First-principles data

According to HSE06 hybrid DFT, an Ag_Ni center (site 2 of 3) in Ba6Ni5O15 in #155 (substituted fraction x = 1/5) (remark: doubtful: it includes the strain energy of another functional's geometry) has a substitution energy of 4.70 eV.
According to HSE06 hybrid DFT, a Sr_Ta^{×} center in 6H-Ba3SrTa2O9 (simulation box of 30 atoms) has a net spin moment of the cell of 3 μB and a largest spin moment on one atom of 0.839 μB.
According to r2SCAN meta-GGA, ScZrRuCo in P4mm has a density of states within about 0.4 eV of the Fermi level of 0.390 states/eV per atom, a spin polarisation near the Fermi level of 24.70 % and a largest spin moment on one atom of 1.242 μB.
At the HSE06 hybrid DFT level, Zn substituting for Al in Co3PtAl4 in P4/mmm (1 in 16) shows a substitution energy of 1.08 eV.
According to DFT (PBEsol), a Hf_Nb center (site 3 of 3) in Ti2Nb4N3 in #8 (substituted fraction x = 1/12) has a substitution energy of -0.19 eV.
According to MACE-MPA-0 (machine-learned potential), Sb substituting for Fe in Fe2Al3Si in Fd-3m (1 in 8) has a substitution energy of 3.63 eV.
At the SOGGA level, ordered Zr0.5Ti0.5PdCuAl in #115 shows a density of states within about 0.4 eV of the Fermi level of 0.458 states/eV per atom.
According to HSE06 hybrid DFT, an alpha-USi2(100) slab (thickness t = 7.7 Å) has a density of states within about 0.2 eV of the Fermi level of 0.581 states/eV per atom.
At the HSEsol level, a CdInSbS(11-20) slab in #160 (thickness t = 6.6 Å) shows a calculated band gap of 1.70 eV.
At the r2SCAN meta-GGA level, a Ti2WCu(110) slab in #123 (thickness t = 6.7 Å) shows a calculated band gap of 0.00 eV.
At the r2SCAN+D3(BJ)-ATM+SOC level, BaAu2GaAl in I-4m2 shows a calculated band gap of 0.00 eV.
At the r2SCAN meta-GGA level, a Hg_Al center (site 1 of 2) in Ga3Al2BAs6 in #156 (substituted fraction x = 1/6) shows a lattice constant a of 3.924 Å, a lattice constant c of 19.40 Å, a mean distance from the doped site to its 4 nearest neighbours of 2.586 Å and a change in volume per atom of 1.011 %.